Compound, Symmetry, Method, Remark, "E_mix (ref. Sc5InN6 and Y5InN6, both P2/m) [meV per atom]"
Y3Sc2InN6, P2/m, vdW-DF2, doubtful: it includes the strain energy of another functional's geometry, 46.97